Simulation summary

TaFe2Ru (P4mm) by DFT-r2SCAN => mean interband ε2 from 800 to 2500 nm 45
Ca14Si19 (R-3c) by DFT-r2SCAN => volume 22.4 Å³/atom
Tl₂YInBr₆ (R3) by r2SCAN+rVV10 => electron mass (in the ab plane) 3.3 m_e, electron mass (along c) 0.78 m_e
Sc₄NiGa₁₂ (Im3̄m) by DFT-r2SCAN => states at the Fermi level per eV per atom of its element (Sc 3d) 0.42, states at the Fermi level per eV per atom of its element (Ni 3d) 0.18, states at the Fermi level per eV per atom of its element (Ga 4s) 0.043, states at the Fermi level per eV per atom of its element (Ga 4p) 0.12
C₅H₁₃KN₂O₉P₂ (P1̄) by r2SCAN+rVV10 shifted to the HSE06 gap => refractive index at 589 nm (at 18° from b) 1.56, refractive index at 589 nm (at 46° from a) 1.64, refractive index at 589 nm (at 34° from c) 1.66
Pt₄Cu₃Ga (I4/mmm) by DFT-r2SCAN => states at the Fermi level 0.37 per eV per atom
Mg₂Fe₃P (R3̄m) by DFT-r2SCAN => field gradient Vzz (P) -2.80 ×10²¹ V/m², field gradient's asymmetry (P) 0.00
Ba₃Pd₂Sn₄ (C2/m) by DFT-r2SCAN => interband ε2 (3 eV) 9.0, interband ε2 (5 eV) 5.6
Na4Ga3Si3O12Br (P-43n) by DFT-r2SCAN => calculated least direct gap 4.81 eV
CaLa2Cu (Cmcm) by DFT-r2SCAN => volume 31.3 Å³/atom
Ni₃Cu (C2/m) by DFT-r2SCAN => colour CIELAB (L*) 85, colour CIELAB (a*) 0.00, colour CIELAB (b*) 4, colour CIELAB (C*) 4
Lu₂FeB₆ (Pbam) by DFT-r2SCAN => electrons per atom (filled shells, B 2p) 2.5, band centre from the Fermi level (filled shells, B 2p) -4.63 eV
Zr₂PtZn (Amm2) by DFT-r2SCAN => permittivity at 633 nm (ε1) -4.9, permittivity at 633 nm (ε2) 22
MgAgZnAl₂ (I4mm) by DFT-r2SCAN => resistivity times mean free path along worst axis 13.0 ×10⁻¹⁶ Ω m²
Ti₁₀FeAs₅ (I422) by DFT-r2SCAN => mean Bader basin volume (Ti) 11.6 Å³, mean Bader basin volume (Fe) 17.6 Å³, mean Bader basin volume (As) 22.6 Å³
ZnGeF6 (P-31c) by r2SCAN+SOC => r2SCAN gap with the coupling 5.48 eV